Calculated properties

compound & symmetry & system & theory & workfunction [eV] \\
\hline
Sc$_{2}$Hf$_{3}$BP$_{3}$ & No. 193 & (10-10) face & DFT (PBEsol) & 4.0 \\
ZrTi$_{3}$ & No. 59 & (010) face & r2SCAN meta-GGA & 4.2 \\
Ni$_{2}$InP & No. 59 & (103) face, non-spin-polarized & DFT (PBEsol) & 4.5 \\
LiLaMg$_{2}$ & No. 129 & (100) face & r2SCAN meta-GGA & 3.2 \\
PtZn$_{4}$ & No. 87 & (121) face & r2SCAN meta-GGA & 4.7 \\
CrMnCo$_{4}$GaSn & No. 123 & (111) face & r2SCAN meta-GGA & 4.2 \\
SnGe & R-3m & (01-18) surface & r2SCAN meta-GGA & 4.5 \\
MoTc2C2 & P63/mmc & (20-21) surface & r2SCAN meta-GGA & 4.8 \\
YNb$_{2}$N$_{4}$ & No. 63 & (130) face & r2SCAN meta-GGA & 2.7 \\
Os$_{2}$B & No. 194 & (10-10) face & r2SCAN meta-GGA & 5.1 \\
BaAg$_{8}$ & No. 63 & (011) face & r2SCAN meta-GGA & 3.6 \\
Mg$_{4}$Hg$_{2}$CdGa & No. 140 & (301) face & r2SCAN meta-GGA & 4.0 \\